Simulation summary

Formula & Symmetry & Method & Mean atomic volume [Å^3/atom] \\
\hline
NiVF₄ & Cmmm & r²SCAN+U & 12 \\